First-principles data

Formula, Space group, Functional, Result
Ba-Cu-Zn compound BaCu2Zn3, "Cmcm, no. 63", DFT-r2SCAN, mean net atomic charge of Ba from Bader analysis 1.14 e; mean net atomic charge of Cu from Bader analysis -0.34 e; mean net atomic charge of Zn from Bader analysis -0.16 e
PbLuCuSe3, Cmcm, DFT-r2SCAN, mean net atomic charge of Pb from Bader analysis 1.07 e; mean net atomic charge of Lu from Bader analysis 1.90 e; mean net atomic charge of Cu from Bader analysis 0.30 e; mean net atomic charge of Se from Bader analysis -1.09 e
Ca3AsN, Pm-3m, DFT-r2SCAN, mean net atomic charge of Ca from Bader analysis 1.40 e; mean net atomic charge of As from Bader analysis -2.13 e; mean net atomic charge of N from Bader analysis -2.05 e
TlAg2AuF8, P-1, DFT-r2SCAN, mean net atomic charge of Tl from Bader analysis 1.92 e; mean net atomic charge of Ag from Bader analysis 0.88 e; mean net atomic charge of Au from Bader analysis 1.47 e; mean net atomic charge of F from Bader analysis -0.64 e
yttrium gold germanide (Y2AuGe), "P21/m, no. 11", DFT-r2SCAN, mean net atomic charge of Y from Bader analysis 1.71 e; mean net atomic charge of Au from Bader analysis -1.79 e; mean net atomic charge of Ge from Bader analysis -1.64 e
chromium titanium selenide (CrTi2Se6), "C2/m, no. 12", r²SCAN+rVV10, mean net atomic charge of Cr from Bader analysis 1.21 e; mean net atomic charge of Ti from Bader analysis 1.70 e; mean net atomic charge of Se from Bader analysis -0.77 e
C10H10N2O, "P-1, no. 2", r²SCAN+rVV10, mean net atomic charge of C from Bader analysis 0.19 e; mean net atomic charge of H from Bader analysis 0.10 e; mean net atomic charge of O from Bader analysis -1.24 e; mean net atomic charge of N from Bader analysis -0.86 e
C15H11CrNO3, "P-1, no. 2", r²SCAN+rVV10, mean net atomic charge of N from Bader analysis -1.30 e; mean net atomic charge of H from Bader analysis 0.09 e; mean net atomic charge of Cr from Bader analysis 1.19 e; mean net atomic charge of C from Bader analysis 0.19 e; mean net atomic charge of O from Bader analysis -1.24 e
Ba7TiN6, Pbcn, DFT-r2SCAN, mean net atomic charge of Ba from Bader analysis 1.27 e; mean net atomic charge of Ti from Bader analysis 1.89 e; mean net atomic charge of N from Bader analysis -1.80 e
cesium calcium yttrium chloride (CsCaYCl6), "P312, no. 149", r²SCAN+rVV10, mean net atomic charge of Cs from Bader analysis 0.90 e; mean net atomic charge of Ca from Bader analysis 1.60 e; mean net atomic charge of Y from Bader analysis 2.19 e; mean net atomic charge of Cl from Bader analysis -0.78 e
barium lanthanum gallium sulfide (BaLaGaS4), "P21/m, no. 11", r²SCAN+rVV10, mean net atomic charge of Ba from Bader analysis 1.53 e; mean net atomic charge of La from Bader analysis 1.95 e; mean net atomic charge of Ga from Bader analysis 1.25 e; mean net atomic charge of S from Bader analysis -1.18 e
Mg-Zr-Sn compound Mg2ZrSn, "P4/mmm, no. 123", DFT-r2SCAN, mean net atomic charge of Mg from Bader analysis 1.34 e; mean net atomic charge of Zr from Bader analysis -0.32 e; mean net atomic charge of Sn from Bader analysis -2.35 e
Pd6Zn2B, Fm-3m, DFT-r2SCAN, mean net atomic charge of Pd from Bader analysis -0.26 e; mean net atomic charge of Zn from Bader analysis 0.58 e; mean net atomic charge of B from Bader analysis 0.41 e
C9H20Cl2N2O5Pt, P-1, r²SCAN+rVV10, mean net atomic charge of N from Bader analysis -1.05 e; mean net atomic charge of H from Bader analysis 0.14 e; mean net atomic charge of Pt from Bader analysis 1.35 e; mean net atomic charge of C from Bader analysis 0.53 e; mean net atomic charge of O from Bader analysis -1.17 e; mean net atomic charge of Cl from Bader analysis -0.51 e
Ag4Cl3F2, C2/c, DFT-r2SCAN, mean net atomic charge of Ag from Bader analysis 0.75 e; mean net atomic charge of Cl from Bader analysis -0.53 e; mean net atomic charge of F from Bader analysis -0.71 e
VC10N2H8F3, "I222, no. 23", r²SCAN+rVV10, mean net atomic charge of N from Bader analysis -1.35 e; mean net atomic charge of H from Bader analysis 0.12 e; mean net atomic charge of V from Bader analysis 2.06 e; mean net atomic charge of C from Bader analysis 0.19 e; mean net atomic charge of F from Bader analysis -0.74 e
U-Np-Fe-Ir compound UNpFeIr, "F-43m, no. 216", DFT-r2SCAN, mean net atomic charge of U from Bader analysis 0.83 e; mean net atomic charge of Np from Bader analysis 0.47 e; mean net atomic charge of Fe from Bader analysis 0.09 e; mean net atomic charge of Ir from Bader analysis -1.39 e
linarite (PbCu(SO4)(OH)2), -, r²SCAN+U+rVV10, mean net atomic charge of Pb from Bader analysis 1.54 e; mean net atomic charge of Cu from Bader analysis 1.25 e; mean net atomic charge of H from Bader analysis 0.63 e; mean net atomic charge of S from Bader analysis 4.05 e; mean net atomic charge of O from Bader analysis -1.35 e
Cs3LiCe2Se6, C2/m, r²SCAN+rVV10, mean net atomic charge of Cs from Bader analysis 0.77 e; mean net atomic charge of Li from Bader analysis 0.92 e; mean net atomic charge of Ce from Bader analysis 1.86 e; mean net atomic charge of Se from Bader analysis -1.16 e
thallium iron chloride (TlFeCl5), "P-1, no. 2", r²SCAN+U+rVV10, mean net atomic charge of Tl from Bader analysis 1.10 e; mean net atomic charge of Fe from Bader analysis 1.62 e; mean net atomic charge of Cl from Bader analysis -0.54 e
scandium iron carbide (Sc2Fe2C3), "C2/m, no. 12", DFT-r2SCAN, mean net atomic charge of Sc from Bader analysis 1.67 e; mean net atomic charge of Fe from Bader analysis 0.65 e; mean net atomic charge of C from Bader analysis -1.55 e
NaCu4(AsO4)3, C2/c, r²SCAN+U, mean net atomic charge of Na from Bader analysis 0.90 e; mean net atomic charge of Cu from Bader analysis 1.30 e; mean net atomic charge of As from Bader analysis 2.82 e; mean net atomic charge of O from Bader analysis -1.21 e
ZnAl2Te2Se2, "C2, no. 5", r²SCAN+rVV10, mean net atomic charge of Zn from Bader analysis 0.71 e; mean net atomic charge of Al from Bader analysis 2.11 e; mean net atomic charge of Te from Bader analysis -1.14 e; mean net atomic charge of Se from Bader analysis -1.33 e
Ni-Au-Zn compound NiAu6Zn5, "Immm, no. 71", DFT-r2SCAN, mean net atomic charge of Ni from Bader analysis 0.28 e; mean net atomic charge of Au from Bader analysis -0.58 e; mean net atomic charge of Zn from Bader analysis 0.64 e